Computed values

[HSE06 with spin–orbit coupling] interface of Cd₀.₆₂₅Zn₀.₃₇₅Se with Zn₀.₃₇₅Cd₀.₁₈₇₅Mg₀.₄₃₇₅S₀.₆₈₇₅Se₀.₃₁₂₅ on InP(001): electron barrier from the first layer into the second = 0.656 eV, hole barrier from the first layer into the second = 0.559 eV, calculated first layer's gap = 1.62 eV, calculated second layer's gap = 2.83 eV
[r2SCAN+rVV10] film of BN(0001) [P6₃/mmc] on RbHoO₂(0001) [R3̄m]: work of separation = 0.199 J/m², shortest distance across = 3.60 Å, interface dipole = 0.329 eV
[r²SCAN] ScTiSb (space group P4/nmm): formation energy = -0.81 eV per atom
[r²SCAN] Heusler ScCu₂Al: shear modulus = 57 GPa, Young's modulus = 148 GPa
[r2SCAN+rVV10] W₀.₅Mo₀.₅S₂/MoSeS van der Waals heterostructure: binding energy = 17.6 meV/Å², spacing = 3.41 Å, interface dipole = -0.0231 eV
[r2SCAN+rVV10] Cr(110)/Ta-terminated TaN(0001) (tungsten carbide structure): work of separation = 5.14 J/m², work of adhesion (at most twice the metal's surface energy) = 5.14 J/m², contact angle = 50.3 degrees, spacing = 2.41 Å
[r2SCAN+rVV10 with HSE06 band edges] AlN(112̄0) [P6₃mc] on top of KDyS₂(101̄4) [R3̄m] (remark: 4f levels left out): valence offset (film less substrate) = -0.559 eV, conduction offset (film less substrate) = 1.92 eV
[r2SCAN+rVV10] film of WC(101̄0) [P6̄m2] on Ho(101̄0) [P6₃/mmc]: work of separation = 3.88 J/m², shortest distance across = 2.43 Å, contact potential = 1.90 eV
[r2SCAN+rVV10] Fm-3m Ag(100) on Fm-3m CaTe(100): shortest distance across = 2.99 Å, interface dipole = 1.05 eV
[r2SCAN+rVV10] P41212 TeO2(100) on P-3m1 TiS2(0001): work of separation = 0.208 J/m², shortest distance across = 3.20 Å, interface dipole = -0.263 eV
[r2SCAN+rVV10] Sb(0001) contact to monolayer MoSi₂N₄: unrelaxed work of separation = 0.242 J/m², spacing = 3.56 Å, work function of the contact = 4.29 eV, change of vacuum level on adding the sheet = -0.208 eV
[r2SCAN+rVV10] film of Zr(0001) [P6₃/mmc] on NbBO₄(100) [I4₁/amd] (remark: this method failed a lab check: work of separation): work of separation = 3.61 J/m²